{"formula": "trimethylsilylated α-cristobalite SiO2(101) (2.4 OSiMe3/nm², 2.4 OH/nm²)", "case": "C atom (in C2HF3O2; bonded to 2 O and C, and to C of the surface) of reacted CF3COOH (turned into C3H4F3O2 (with CH3 from the slab, on Si)), adsorbed at an areal density of 0.61/nm²", "xc": "r2SCAN on r2SCAN+rVV10 geometries", "remark": "one of several forms of this termination; other products may be lower", "ground-state QTAIM charge of C [e]": 1.13, "C Bader charge (core-hole state, incl. hole charge) [e]": 0.04, "Bader electrons gained by the adsorbate upon core-hole creation (overestimates the charge transfer)": 0.59}